Simulation summary

crystal & symmetry & system & method & remark & net spin moment [μB per atom] \\
\hline
Ba$_2$CrVSO$_5$ & I4mm & lattice fixed to that of Ba$_2$CrNbSO$_5$ & LAK & - & 0.30 \\
D03 Mn$_3$Si & - & - & r²SCAN+rVV10 & doubtful: the run may have ended in a false, metastable or unconverged electronic or spin state & 0.75 \\
InTiAl$_2$Sb$_4$ & I$\bar{4}$ & - & HSE06 & - & 0.12 \\
Cu$_2$TiSnO$_6$ & Pmm2 & - & rSCAN & not the ground state & 0.20 \\